Simulation summary

Calculations on IrIn2 (space group Fddd, No. 70) with r2SCAN yield a formation enthalpy of -0.25 eV atom⁻¹.
Calculations on B33 TiNi with r2SCAN yield a density ρ of 6.54 g/cm^3, an energy relative to competing phases of -32 meV per atom, a cohesive energy (E_coh) of 5.07 eV atom⁻¹ and a density of states at the Fermi energy of 0.39 per eV per atom. As measured, TiNi (phase not stated) has a density of 6.5 g/cm³.
With r2SCAN+U, we obtain for HgMnTeO6 (space group P-31c, No. 163) a formation enthalpy of -1.27 eV atom⁻¹.
With r2SCAN+U, we obtain for K2Ba2Ni3TeO12 (space group P-3m1) a calculated band gap of 1.80 eV.